We ran r²SCAN on rhombohedral CaHf4Sb8Sr3 (R-3m) and found that its calculated band gap is 0.00 eV.
We ran HSE06 on a slab model of the (100) surface of CoLaNiP2 (≈8 Å thick, La → Y substitution at the outermost La sites) and found that its calculated band gap is 0.00 eV.
When Mg at the Sc position in trigonal CSc2 (P-3m1) (on 1 of 18 sublattice sites) is calculated with r²SCAN+SOC, the substitution energy E_sub is 0.97 eV.
When a neutral vacant P site in trigonal HgP2 (P-3m1) (27-atom supercell) is calculated with HSE06+D3(BJ), the N(E) within ~0.4 eV of EF is 0.149 states/eV per atom.
We ran vdW-DF-cx on tetragonal AlMgPt2(100) (I4/mmm) (8.2 Å thick film) and found that its N(E) within ~0.2 eV of EF is 0.368 states/eV per atom.
When a slab model of the (100) surface of BaMnN3 (thickness: approx. 8 Å, indexing: ordered cell, substitution: Re for outermost Mn) is calculated with r²SCAN, the WF is 4.05 eV.
When a 2D slab of trigonal GaInSSe (P3m1) (4-layer slab) is calculated with HSE06+D3, the calculated band gap is 1.74 eV.
When a neutral Ca vacancy in Ca2RhAl3 (P63/mmc) (36-atom cell) is calculated with PBEsol, the N(E) within ~0.4 eV of EF is 0.525 states/eV per atom.
We ran rVV10 on a 2D slab of trigonal F6NiSn2 (P-3) (number of layers: 1) and found that its average electron effective mass is 3.08 m₀.
When Ge at the As position in hexagonal AsC2SbTa4 (P-6m2) (on 1 of 4 sublattice sites) is calculated with rMS-RPBEl (remark: doubtful: it includes the strain energy of another functional's geometry), the substitution energy E_sub is 0.50 eV.
We ran r²SCAN+rVV10 on Pb at the vanadium position in tetragonal spinel MnO4V2 (I41/amd) (on 1 of 8 sublattice sites) (remark: not the ground state; doubtful: the reference from which the result counts may be unsound) and found that its substitution energy E_sub is 4.25 eV.
When trigonal BaMnO6Pt (P312) is calculated with r²SCAN+rVV10, the maximum local spin moment is 2.377 μB.